According to r²SCAN, Mn on C's site in NbC in Fm-3m has a partial charge on manganese from Bader analysis of -0.95 e, a local magnetic moment on Mn of 0 μ_B, a trace of the relaxation volume tensor of 7.7 Å3 and a nearest Mn–Nb separation of 2.33 angstrom.
According to r2SCAN+rVV10 on rescaled r2SCAN geometries, the bound B–vacancy pair, with the vacancy on the Au site, in Al2Au in Fm-3m (boron with 8 Al in its first coordination shell) (remark: not checked against measurements; the lowest interstitial has a host atom off its site, which may take a high barrier to reach) has a vacancy trapping energy of interstitial boron neglecting zero-point energy (positive when trapping is favorable) of 3.81 eV and a zero-point-corrected vacancy binding energy E_bind of interstitial B (ZPE from r2SCAN, positive when binding is favorable) of 3.81 eV.
At the r2SCAN+rVV10 with HSE06 band edges level, Au on Hf's site in 1T-HfS2 in P-3m1 (remark: a charge may not be stable; such peaks were too low in GaN) shows a PL peak position for radiative electron capture by the 0 charge state of 0.60 eV.
According to HSE, the (Mn_Ga + V_N) complex in hexagonal GaN (charge -1, spin 2, about C1 symmetry, nucleus: N with 4 Ga at 1.92 to 1.96 Å, 3.64 Å from the atom with the most spin) (remark: may be spin-contaminated) has an isotropic part of the nitrogen-14 hyperfine tensor of -4.24 MHz, a ¹⁴N dipolar HFCC A_dip (A∥ = A_iso + 2A_dip) of -0.22 MHz, a C_Q(¹⁴N) of -0.21 MHz, a η_EFG of 0.65, a net spin within the atom's Voronoi cell of -0.026 electrons and a local s-channel spin population (PAW-sphere projection) of -0.006 electrons.
At the rev-vdW-DF2 level, atomic phosphorus on the stepped (211) surface of iridium (P at 1.4 at./nm², strongest binding site) shows a maximum displacement of the host atoms of 0.06 angstrom and a deformation energy E_def of the host lattice of 0.06 eV.
According to RPBE on rescaled r2SCAN geometries, a free-standing (10-10) slab, 1.11 nm thick, of Al3Ni2 in P-3m1 (10-layer slab, Al-terminated on both sides) (remark: not checked against measurements) has an E − E_bulk per atom (0 K, μ of excess atoms set to that of metallic Al) of 0.212 eV atom⁻¹ and an E_excess/A_nominal at 0 K (surplus atoms vs. metallic Al) of 1.35 J m-2.
According to one-shot HSE06 on r2SCAN+rVV10 orbitals and geometries, a substrate-free ZrO2 film with a thickness of 6 cation layers, cut parallel to the (001) plane of the polar Pca21 crystal (polar axis along c, 1×2 supercell (53 Å²) with 2 OH⁻ adsorbed on the positive surface and 2 H⁺ on the negative surface, 2 Y substituting for Zr and 1 oxygen vacancy, dopants in the outermost cation layer of the positive polar surface) (remark: not checked against measurements; includes a lasting rearrangement of the host; sensitive to the arrangement of H; the k-mesh can miss a band edge) has an ionization energy I at the face with positive polarization charge of 7.41 eV, an ionization energy (IE) at the face with negative polarization charge of 6.30 eV, a χ (P⁺ surface) of 2.42 eV, an electron affinity of the negative polar surface of 1.31 eV and a computed band gap E_g (counting any surface states) of 4.99 eV.
At the r2SCAN+rVV10 level, the reaction Si-O + HBr → Si-Br + H-O of one molecule with one Si-O bond in amorphous MgSiO3 (at one 1.62 Å bond picked as typical, with the attacked Si bonded to 4 O, and the leaving O to 1 Si and 2 Mg at angles of 100° and 141° to the bond, before the molecule comes) (remark: a learned potential made the glass) shows a net charge on the attacked Si by Bader partitioning of 3.21 e and a net Bader charge on the departing O of -1.63 e.